WC run on Fe1 In2 Mn1 [Fm-3m, No. 225] finished: magnetic moment = 1.35 μB/atom
DFT (r2SCAN) run on As1 P2 Sb1 Si2 Zn2 [P1, No. 1] finished: CBM effective mass = 0.26 m_0